DFT results

r²SCAN+rVV10 gives the SnTeSe(100) surface (space group P2₁/m, no. 11) (remark: perhaps lowered by a distortion) a surface energy σ of 0.27 J m-2.
r²SCAN+rVV10 gives Sr₃RuSb₃ (space group P1, no. 1) a net spin moment of 0.00 μ_B/atom.
r2SCAN meta-GGA gives Mg₃B₂N₄ (space group P4₂/nnm, no. 134) a calculated energy gap of 2.80 eV.
r2SCAN meta-GGA gives CoZnB (space group C2/m, no. 12) a net spin moment of 0.00 μ_B/atom.
r2SCAN meta-GGA predicts that the magnesium aluminate(112) surface (space group I-42m, no. 121) has a surface energy σ of 1.35 J m-2. Measurements on MgAl2O4 (spinel, Fd-3m) find a mean surface energy of 1.8 J/m² (surface enthalpy, average over faces, derived indirectly, oxide melt solution calorimetry).
r2SCAN meta-GGA gives V₇Tc₇Ni₃Al₄B₁₄ (space group Amm2, no. 38) a formation energy per atom of -0.68 eV/atom.
r2SCAN meta-GGA predicts that W₃Ru₃Cd (space group P4/nmm, no. 129) has an atomic volume of 15.8 Å3/atom.
optB86b-vdW gives Ra₂Ba₃Pb₂Te₄ (space group R-3m, no. 166) an atomic volume of 42.4 Å3/atom.